Fe12Si3Ge [Pm-3m] | PBEsol | enthalpy of mixing ΔH_mix from the Fm-3m end members Fe3Ge and Fe3Si 1.738 meV atom⁻¹